DFT results

| formula | functional | remark | result |
|---|---|---|---|
| interstitial H in amorphous In-Sn oxide (In:Sn = 9:1) | DFT-HSE06 | a learned potential made the glass; not checked against measurements; the RPA puts such levels lower in energy; some of its traps are shallow in r2SCAN, and may ionise in a larger cell | σ of ε(+1/-1) over sites 0.28 eV; site-to-site variation (standard deviation) of the +1/-1 level, after any energetically favourable hop at each charge 0.28 eV |
| interstitial H in amorphous In-Mg-Zn oxide (In:Mg:Zn = 3:1:2) | DD-PBE0 | a learned potential made the glass; not checked against measurements; some of its traps are shallow in r2SCAN, and may ionise in a larger cell | σ of ε(+1/-1) over sites 0.28 eV; site-to-site variation (standard deviation) of the +1/-1 level, after any energetically favourable hop at each charge 0.29 eV |
| H at an interstitial site in amorphous In-Sn oxide (In:Sn = 5:1 at. ratio) | HISS | a learned potential made the glass; not checked against measurements | σ[ε(+1/-1)] over sites (q = -1: hydride only) 0.25 eV |